DFT results

formula & symmetry & case & method & mean nearest-neighbour distance [angstrom] & average distance from the Pt site to its 15 nearest neighbors [angstrom] \\
\hline
IrCuPt4 & I422 & on the lattice of IrCuAl4 & DFT-r2SCAN & 2.559 & 2.950 \\